DFT results

Q: What does LDA give for TaMoRu3Co3 (space group P-4m2, no. 115) (+2.25% shear, axes [100] and [001])?
A: The computed band gap is 0.00 eV.

Task: estimate the HSE06 result for AuRhGeS4 (space group Imma, no. 74).
Answer: computed band gap 1.43 eV

Task: estimate the PBEsol+SOC result for CeAu2Ga2 (space group I4/mmm, no. 139).
Answer: computed band gap 0.00 eV

Q: What does PBE0 give for InAl5SbAs5 (space group P3m1) (at 4 GPa)?
A: The computed band gap is 2.00 eV.

Task: estimate the HSE06 result for ordered Hf0.75Zr0.25O2 (space group P-4m2, no. 115).
Answer: computed band gap 6.08 eV

Task: estimate the HSE06 result for ordered Sn0.2Ge0.8S (space group C2/m, no. 12) (in the unit cell of SnGe4Se5).
Answer: computed band gap 0.39 eV

Q: What does r2SCAN0 give for ordered Cu2CdSn0.5Si0.5SSe3 (space group Cm, no. 8) (+1% [001] uniaxial strain)?
A: The computed band gap is 2.10 eV.

Q: What does rev-vdW-DF2 give for Sn3SSe3Te2 (space group P3m1) (P3m1 order with 25% unlike pairs)?
A: The computed band gap is 0.00 eV.

Q: What does HSE06+D3(BJ) give for CH7P7Se4 (space group Pc)?
A: The computed band gap is 1.49 eV.

Task: estimate the N12-SX result for Ti2WCN2 (space group I4mm) (at 8 GPa).
Answer: computed band gap 0.00 eV

Q: What does HSE06 give for ScGaWO6 (space group P-31c, no. 163)?
A: The computed band gap is 4.13 eV.

Q: What does SOGGA11 give for LaY2ScP4 (space group Imma, no. 74) (-0.75% (001) biaxial strain)?
A: The computed band gap is 0.00 eV.